crystal  symmetry  case  method  remark  E_f [eV]
Ru7Hf4Ge6  Im-3m, #229  neutral missing Ru atom (12-fold site), 34-site supercell, all Δμ = 0 relative to the elemental phases  SG4  doubtful: it includes the strain energy of another functional's geometry  2.0
SnAu4Mg2  C2/m, #12  neutral missing Sn atom, 42-site supercell, all Δμ = 0 relative to the elemental phases  r²SCAN+SOC  doubtful: it includes the strain energy of another functional's geometry  0.2
Al4Sc3YN8  Cm, #8  neutral missing N atom (site 6 of 8), 48-site supercell, all Δμ = 0 relative to the elemental phases  DFT (PBEsol)  -  3.9
Ga2Na2O2SSe  Pm, #6  neutral S on the Se site, 32-site supercell, all Δμ = 0 relative to the elemental phases  r²SCAN+D3(BJ)  -  -0.5
In4N3P  P3m1  neutral N vacancy (site 2 of 3), 32-atom cell, from the pure elements  PET-OMat-S (machine-learned potential)  -  1.1
cadmium monoxide  P63mc, #186  neutral H at an interstitial site, O-rich case, periodic cell with 32 atoms  r2SCAN meta-GGA  -  -0.2
Pd15AuIn4  P4/mmm  neutral Au-on-Pd antisite (site 1 of 6), 40-atom cell, from the pure elements  PET-OMat-S (machine-learned potential)  -  -0.1
MoNbCr2N4  P3m1, #156  neutral missing Cr atom (site 2 of 2), 32-site supercell, all Δμ = 0 relative to the elemental phases  r2SCAN meta-GGA  doubtful: the cells may be in different spin or electronic states, so their differences needn't come from the stated change  -1.6